At the r2SCAN+rVV10 level, the ligand transfer F* + SiHCl(CH3)2 → Cl* + SiHF(CH3)2, which hands Cl to a top Sc atom (originally bonded to 5 F) on fivefold-coordinated site on ScF3(100) (surface unit cell of 1.62 nm²) shows a length of the Cl–Sc bond formed in the reaction, in the product geometry of 2.66 Å.